DFT results

We ran r2SCAN + SOC on electrons in Ag3Cu3P2S8 in P1 and found that its S at carrier concentration 1e+18 cm⁻³ and T = 900 K is -521 uV/K, its S at carrier concentration 1e+19 cm⁻³ and T = 900 K is -330 uV/K, its S at carrier concentration 1e+20 cm⁻³ and T = 900 K is -179 uV/K and its S at carrier concentration 1e+21 cm⁻³ and T = 900 K is -103 uV/K.
When hole-type charge carriers in AgCd2GaTe4 in I-42m, #121 is calculated with r2SCAN + SOC (remark: The undoped crystal's own electrons and holes change the coefficient by 10 μV/K or more up to 10¹⁸ per cm³ at 900 K, and the second set's often at heavier doping and lower temperature too. Those values hang on the gap, and on giving electrons and holes the same relaxation time. r2SCAN usually makes a gap too narrow. HSE06 gives these bands a gap of 1.18 eV), the S at carrier concentration 1e+18 cm⁻³ and T = 900 K is 529 uV/K, the S at carrier concentration 1e+19 cm⁻³ and T = 900 K is 425 uV/K, the S at carrier concentration 1e+20 cm⁻³ and T = 900 K is 238 uV/K and the S at carrier concentration 1e+21 cm⁻³ and T = 900 K is 91 uV/K.
When holes in Sn6SiO8 in F-43m is calculated with HSE06 + SOC, the S at carrier concentration 1e+18 cm⁻³ and T = 900 K is 769 uV/K, the S at carrier concentration 1e+19 cm⁻³ and T = 900 K is 570 uV/K, the S at carrier concentration 1e+20 cm⁻³ and T = 900 K is 371 uV/K and the S at carrier concentration 1e+21 cm⁻³ and T = 900 K is 170 uV/K.
When hole-type charge carriers in BaPtTeO6 in P312, #149 is calculated with HSE06 + SOC (remark: The holes are so heavy that they may hop rather than move in bands, which the calculation assumes), the S at carrier concentration 1e+18 cm⁻³ and T = 900 K is 823 uV/K, the S at carrier concentration 1e+19 cm⁻³ and T = 900 K is 625 uV/K, the S at carrier concentration 1e+20 cm⁻³ and T = 900 K is 427 uV/K and the S at carrier concentration 1e+21 cm⁻³ and T = 900 K is 229 uV/K.
When n-type conduction in La3SbO7 in Cmcm, #63 is calculated with r2SCAN + SOC, the S at carrier concentration 1e+18 cm⁻³ and T = 900 K is -583 uV/K, the S at carrier concentration 1e+19 cm⁻³ and T = 900 K is -385 uV/K, the S at carrier concentration 1e+20 cm⁻³ and T = 900 K is -198 uV/K and the S at carrier concentration 1e+21 cm⁻³ and T = 900 K is -60 uV/K.
When hole-type charge carriers in ZnGa2Te4 in P-42m, #111 is calculated with HSE06 + SOC, the S at carrier concentration 1e+18 cm⁻³ and T = 900 K is 633 uV/K, the S at carrier concentration 1e+19 cm⁻³ and T = 900 K is 448 uV/K, the S at carrier concentration 1e+20 cm⁻³ and T = 900 K is 258 uV/K and the S at carrier concentration 1e+21 cm⁻³ and T = 900 K is 109 uV/K.
We ran HSE06 + SOC on electrons in Hg3Se2S in Cc and found that its S at carrier concentration 1e+18 cm⁻³ and T = 900 K is -57 uV/K and its S at carrier concentration 1e+19 cm⁻³ and T = 900 K is -82 uV/K.
When electrons in CdH10C8O12 in P-1 is calculated with r2SCAN + SOC, the S at carrier concentration 1e+18 cm⁻³ and T = 900 K is -745 uV/K, the S at carrier concentration 1e+19 cm⁻³ and T = 900 K is -547 uV/K, the S at carrier concentration 1e+20 cm⁻³ and T = 900 K is -347 uV/K and the S at carrier concentration 1e+21 cm⁻³ and T = 900 K is -139 uV/K.
We ran HSE06 + SOC on hole-type charge carriers in MgBeSi2P4 in I-4, #82 and found that its S at carrier concentration 1e+18 cm⁻³ and T = 900 K is 759 uV/K, its S at carrier concentration 1e+19 cm⁻³ and T = 900 K is 560 uV/K, its S at carrier concentration 1e+20 cm⁻³ and T = 900 K is 364 uV/K and its S at carrier concentration 1e+21 cm⁻³ and T = 900 K is 180 uV/K.
When hole-type charge carriers in TiSn9O20 in C2/m, #12 is calculated with r2SCAN + SOC, the S at carrier concentration 1e+18 cm⁻³ and T = 900 K is 689 uV/K, the S at carrier concentration 1e+19 cm⁻³ and T = 900 K is 491 uV/K, the S at carrier concentration 1e+20 cm⁻³ and T = 900 K is 294 uV/K and the S at carrier concentration 1e+21 cm⁻³ and T = 900 K is 110 uV/K.
When hole-type charge carriers in Cd3O2S in Cc, #9 is calculated with HSE06 + SOC, the S at carrier concentration 1e+18 cm⁻³ and T = 900 K is 717 uV/K, the S at carrier concentration 1e+19 cm⁻³ and T = 900 K is 554 uV/K, the S at carrier concentration 1e+20 cm⁻³ and T = 900 K is 359 uV/K and the S at carrier concentration 1e+21 cm⁻³ and T = 900 K is 183 uV/K.
When electrons in NaEr(PO4)F in C2/m is calculated with HSE, the S at carrier concentration 1e+18 cm⁻³ and T = 900 K is -546 uV/K, the S at carrier concentration 1e+19 cm⁻³ and T = 900 K is -350 uV/K and the S at carrier concentration 1e+20 cm⁻³ and T = 900 K is -166 uV/K.
We ran HSE06 + SOC on holes in OsPS in P21/c and found that its S at carrier concentration 1e+18 cm⁻³ and T = 900 K is 794 uV/K, its S at carrier concentration 1e+19 cm⁻³ and T = 900 K is 597 uV/K, its S at carrier concentration 1e+20 cm⁻³ and T = 900 K is 399 uV/K and its S at carrier concentration 1e+21 cm⁻³ and T = 900 K is 203 uV/K.
We ran r2SCAN + SOC on electrons in Cu3NbSe3S in R3m and found that its S at carrier concentration 1e+18 cm⁻³ and T = 900 K is -742 uV/K, its S at carrier concentration 1e+19 cm⁻³ and T = 900 K is -544 uV/K, its S at carrier concentration 1e+20 cm⁻³ and T = 900 K is -346 uV/K and its S at carrier concentration 1e+21 cm⁻³ and T = 900 K is -155 uV/K.
We ran r2SCAN + SOC on holes in K3BP2 in C2/c and found that its S at carrier concentration 1e+18 cm⁻³ and T = 900 K is 759 uV/K, its S at carrier concentration 1e+19 cm⁻³ and T = 900 K is 561 uV/K, its S at carrier concentration 1e+20 cm⁻³ and T = 900 K is 364 uV/K and its S at carrier concentration 1e+21 cm⁻³ and T = 900 K is 174 uV/K.
When electrons in Ba2TiOF6 in Cc is calculated with r2SCAN + SOC (remark: The electrons are so heavy that they may hop rather than move in bands, which the calculation assumes), the S at carrier concentration 1e+18 cm⁻³ and T = 900 K is -990 uV/K, the S at carrier concentration 1e+19 cm⁻³ and T = 900 K is -791 uV/K, the S at carrier concentration 1e+20 cm⁻³ and T = 900 K is -593 uV/K and the S at carrier concentration 1e+21 cm⁻³ and T = 900 K is -393 uV/K.